Simulation summary

With r²SCAN, we obtain for the point defect Osᵢ in NTa (P6̄m2) an Os Bader charge of -0.63 e, a magnetic moment on the Os atom of 0 μ_B, a relaxation volume of 25.9 Å^3, a shortest Os-N interatomic distance of 1.92 Å and a shortest Os-Ta interatomic distance of 2.32 Å.